Calculated properties

We ran OFR2 on TiNiAl6 [C2] and found that its density of states within about 0.4 eV of the Fermi energy is 0.410 states/eV per atom.
We ran SCAN on BaCaAl4O8 [Pm] (-2.25% biaxial strain in the (100) plane) and found that its optical absorption threshold at 10 per micron is 5.961 eV, its reflectivity at 589 nm is 8.518 %, its RI at 589 nm is 1.824, its optical extinction coefficient at a wavelength of 589 nm is 0.000, its RI at 193 nm is 2.141 and its optical extinction coefficient at a wavelength of 193 nm is 0.262.
We ran CHGNet 0.3.0 (machine-learned potential) on La2Pd4Pt2Al [C2/m] (+3.6% uniaxial strain along [001], other dimensions held) and found that its ΔE vs. the undeformed cell is 10.58 meV per atom and its tension-positive uniaxial stress is 4.677 GPa.
When Sc₂GeSe [P3m1] is calculated with DFT (PBEsol), the E_form is -1.21 eV atom⁻¹.